Simulation summary

compound	space group	functional	result
rhombohedral double perovskite Ba2BiSbO6	-	DFT-r2SCAN	number of electrons in occupied 5s states per Sb atom 0.7; band center ε_5s − E_VBM of occupied Sb states -8.32 eV; number of electrons in occupied 5p states per Sb atom 1.1; band center ε_5p − E_VBM of occupied Sb states -5.00 eV; number of electrons in occupied 2p states per O atom 5.2; band center ε_2p − E_VBM of occupied O states -2.71 eV
Tl3Nd2YTe6	No. 12	r²SCAN+rVV10	conduction-band effective mass 0.61 m_e
Ca4RuO6	No. 167	DFT-r2SCAN	density of states effective mass for electrons 11 m_e; electron effective density of states (Nc) at room temperature 9.5e+20 per cm³; separation between the lowest conduction band and the next one of the same spin 0.00 eV; effective mass (holes) 2.1 m_e; hole DOS effective mass 2.2 m_e; hole effective density of states (Nv) at room temperature 8.2e+19 per cm³
Gd2PoS2	P-3m1	r²SCAN+rVV10	effective mass of electrons in the (001) plane 0.94 m_e; electron effective mass along [001] 1.2 m_e
K2WBr6	No. 87	r²SCAN+U+rVV10	splitting between the top valence band and the next same-spin band 0.00 eV
Si2H6S	No. 60	r²SCAN+rVV10	density of states effective mass for electrons 1.1 m_e; electron effective density of states (Nc) at room temperature 2.8e+19 per cm³; CB1–CB2 separation 0.02 eV; effective mass (holes) 8.7 m_e; hole DOS effective mass 8.6 m_e; hole effective density of states (Nv) at room temperature 6.3e+20 per cm³
Ti5PtSb2	No. 140	DFT-r2SCAN	net magnetization 0.2 Bohr magnetons per atom
Rb2Mn3Se4	No. 72	r²SCAN+rVV10	rubidium electric field gradient (V_zz) 1.24 ×10²¹ V/m²; EFG asymmetry parameter η at the Rb site 0.82; unsigned quadrupole coupling constant (QCC) of Rb 3.99 MHz; max. NQR freq. (Rb) 2.21 MHz; selenium electric field gradient (V_zz) -6.31 ×10²¹ V/m²; EFG asymmetry parameter η at the Se site 0.18